Simulation summary

potassium oxopentachloromolybdate(V) (K2MoOCl5) (space group Pnma), (001) facet, terminated by Cl over OCl and Cl; r2SCAN+rVV10; calculated gap at face 1.62 eV